Task: estimate the r2SCAN result for a (103)-oriented Al$_2$AuCuTe$_4$ surface (No. 121).
Answer: ionization potential 5.16 eV

Q: What does r2SCAN+rVV10 give for a (010)-oriented SnTl$_2$TeS$_2$ surface (No. 63)?
A: The ionization potential is 5.43 eV.

Task: estimate the r2SCAN result for a (010)-oriented SnTiO$_4$ surface (No. 7).
Answer: ionization potential 7.39 eV

Q: What does r2SCAN give for the (11$\bar{1}$) face of lithium metaborate (LiBO$_2$) (No. 12)?
A: The ionization potential is 7.51 eV.

Q: What does r2SCAN give for the (11$\bar{1}$) face of iron tungstate (FeWO$_4$) (No. 13)?
A: The ionization potential is 5.17 eV.

Q: What does r2SCAN+rVV10 give for a (10$\bar{1}$0)-oriented wurtzite magnesium sulfide surface?
A: The ionization potential is 6.59 eV.

Task: estimate the r2SCAN+U result for a (110)-oriented ScFeMgO$_4$ surface (No. 91).
Answer: ionization potential 5.66 eV

Task: estimate the r2SCAN+rVV10 result for a (11$\bar{2}$0)-oriented Al$_2$Ga$_4$Sb$_5$As surface (No. 156).
Answer: ionization potential 5.01 eV

Q: What does r2SCAN+U give for a (001)-oriented ordered W$_{0.5}$Mo$_{0.5}$O$_3$ surface (No. 14)?
A: The ionization potential is 8.06 eV.

Q: What does r2SCAN give for a (01$\bar{1}$1)-oriented Ag$_2$CaS$_2$ surface (No. 164)?
A: The ionization potential is 4.95 eV.

Q: What does r2SCAN give for a (001)-oriented AgCa$_2$I$_5$ surface (No. 12)?
A: The ionization potential is 6.76 eV.

Task: estimate the r2SCAN result for the (10-14) facet of HoBO3 (#167) (remark: 4f levels left out).
Answer: ionization potential 6.22 eV

Task: estimate the r2SCAN result for the (100) surface of LuScH2O2 (P-4m2).
Answer: ionization potential 5.41 eV

Task: estimate the r2SCAN result for the (100) face of silver indium sulfide (AgInS$_2$) (No. 92).
Answer: ionization potential 5.99 eV

Q: What does r2SCAN+rVV10 give for a (11$\bar{2}$0)-oriented NaGeN surface (No. 160)?
A: The ionization potential is 3.31 eV.

Task: estimate the r2SCAN result for a (001)-oriented Bi$_3$BaO$_4$SeBr surface (No. 129).
Answer: ionization potential 5.42 eV

Q: What does r2SCAN+rVV10 give for a (110)-oriented CsW$_2$NO$_2$F$_{14}$ surface (No. 205)?
A: The ionization potential is 8.86 eV.

Task: estimate the r2SCAN result for a (11$\bar{2}$0)-oriented NiCoZr$_2$GeSb surface (No. 160) (no spin).
Answer: ionization potential 4.01 eV

Task: estimate the r2SCAN result for a (001)-oriented BaB$_2$C$_{16}$ surface (No. 65).
Answer: ionization potential 1.92 eV

Task: estimate the r2SCAN+rVV10 result for the (100) surface of FeSeS (P21/c) (no spin).
Answer: ionization potential 4.98 eV

Task: estimate the r2SCAN result for a (11$\bar{2}$)-oriented Ca$_2$Sr$_3$Ge$_2$N$_6$ surface (No. 12).
Answer: ionization potential 2.79 eV

Q: What does r2SCAN give for a (100)-oriented cubic zirconium vanadate surface (No. 205)?
A: The ionization potential is 8.81 eV.

Q: What does r2SCAN give for the (100) face of cesium auride (CsAu) (No. 225)?
A: The ionization potential is 4.74 eV.
In experiments on CsAu (Pm-3m), the ionisation energy is 4 eV (photoemission threshold).

Q: What does r2SCAN give for a (100)-oriented La$_2$PbS$_4$ surface (No. 122)?
A: The ionization potential is 5.03 eV.